crystal  symmetry  case  functional  result
V2NAs (11-20)  P63/mmc  4.6 Å film  HSE06  near-Fermi-level density of states (DOS, window half-width ≈ 0.2 eV) 0.267 states/eV per atom
Sb4SeTe5  P2/m  two-dimensional (2D) nanosheet, 2 layers  rev-vdW-DF2  ionization potential 5.0 eV